[r²SCAN+SOC] MoS₃SeTa in R3m, No. 160, Te on the Se site, 1 in every 4 substituted: electronic density of states near the Fermi level (within about 0.4 eV) = 0.357 states/eV per atom
[DFT (PBEsol)] ScVF6 in Fm-3m: electronic density of states near the Fermi level (within about 0.4 eV) = 0.490 states/eV per atom, spin polarisation near the Fermi level = 100 %, max. atomic spin moment ms = 1.587 Bohr magnetons
[HSE06 hybrid DFT] Ca₃CoIn₃Sn₂ in P6̄2m, No. 189: electronic density of states near the Fermi level (within about 0.4 eV) = 0.259 states/eV per atom
[r2SCAN meta-GGA] As₂NiSrV in I4̄m2, No. 119: electronic density of states near the Fermi level (within about 0.4 eV) = 0.484 states/eV per atom, spin polarisation near the Fermi level = 40.25 %, max. atomic spin moment ms = 1.547 Bohr magnetons